Simulation summary

crystal & symmetry & functional & remark & result \\
\hline
Ta$_3$SiTe$_6$ & Pnma & r²SCAN+rVV10 & metallic, and in good metals electrons carry most of the heat & K/μ 1.52; speed of longitudinal sound waves 3.00 km/s; shear-wave speed c$_s$ 1.77 km/s; average sound velocity 1.96 km/s; Debye temperature T$_D$ 197 K; theoretical minimum κ$_L$ 0.41 W/m·K \\
NaCrSnSe$_4$ & Pm & r²SCAN+rVV10 & - & heat of formation -0.82 eV atom⁻¹ \\
ZnTiW(PO$_4$)$_3$ & R3c & r²SCAN+U & - & bulk modulus B$_0$ 137 GPa \\
Li$_5$VCl$_8$ & Cmmm & r²SCAN+U & - & minimum vanadium–chlorine bond distance d$_{min}$ 2.38 Å; minimum lithium–chlorine bond distance d$_{min}$ 2.48 Å \\
CaAg$_2$BiSb & P4/nmm & r²SCAN+rVV10 & - & plasma frequency 4.54 eV; √⟨v_F²⟩ 10.3 ×10⁵ m/s; ρλ 26.5 ×10⁻¹⁶ Ω m²; ω$_p$,min 1.05 eV; ħω_p (max) 5.51 eV; ρλ along the most favorable axis 18.2 ×10⁻¹⁶ Ω m² \\
HfZr$_2$Ni$_4$Bi$_2$Sb$_2$ & I$\bar{4}$2m & r2SCAN & - & Hf-site V$_{zz}$ -3.83 ×10²¹ V/m²; hafnium electric field gradient (EFG) asymmetry parameter 0.00; modulus of the hafnium nuclear quadrupole coupling e²Qq/h 312 MHz; highest NQR transition frequency for Hf 66.9 MHz; Zr-site V$_{zz}$ 0.69 ×10²¹ V/m²; zirconium electric field gradient (EFG) asymmetry parameter 0.00 \\
SrAu$_2$(SO$_4$)$_4$ & Fddd & r2SCAN & - & electron density-of-states effective mass 12 m_0; 300 K effective density of conduction-band states N$_C$ 9.8e+20 cm^-3; energy difference between the first and second conduction bands 0.00 eV; hole effective mass m$_h$* 5.9 m_0; valence-band density-of-states effective mass 5.7 m_0; valence-band effective DOS at 300 K 3.4e+20 cm^-3 \\
Fe$_2$Ni$_2$Pd$_2$Pt & C2/m & r2SCAN & - & Fe spin moment magnitude (with SOC) 3.30 Bohr magnetons; Ni spin moment magnitude (with SOC) 0.84 Bohr magnetons; Pd spin moment magnitude (with SOC) 0.30 Bohr magnetons; Pt spin moment magnitude (with SOC) 0.39 Bohr magnetons; net spin moment with SOC 8.88 μB per formula unit \\
K2MnZr3S8 & R3m & r²SCAN+rVV10 & - & energy separation to the next valence band of the same spin 0.19 eV \\
C$_9$H$_{18}$N$_4$O$_6$ & P1 & r²SCAN+rVV10 & - & pressure coefficient of the band gap dE_g/dP -20.4 meV/GPa; calculated derivative of the band gap with respect to ln V 0.36 eV; calculated slope of the minimum direct gap vs. ln(V/V$_0$) -0.02 eV; bulk modulus (K) 17.8 GPa \\
ThV$_4$O$_{12}$ & I4$_1$/acd & r²SCAN shifted to the HSE06 gap & - & static refractive index n(0) 2.03; electronic contribution to the dielectric constant 4.12; index of refraction n for 589 nm light 2.11; long-wavelength birefringence 0.021; double refraction for 589 nm light 0.024; constringence 19 \\
Sr$_5$Ge$_3$ & I4/mcm & r2SCAN & - & σ$_{abs}$/V for a small spherical nanoparticle in water at λ = 400–700 nm 13 μm²/μm³; σ$_{abs}$/V for a small spherical nanoparticle in water at λ = 700–1350 nm 3.8 μm²/μm³ \\